Calculated properties

Calculations on Al2PAs [R-3m] with WC yield an average DOS within approximately ±0.2 eV of the Fermi level of 0.313 states/eV per atom and an average band velocity magnitude at EF of 7.149 10⁵ m/s. With r²SCAN, we obtain for InCu2Sb [P-6m2, #187] a bulk modulus K of 88 GPa.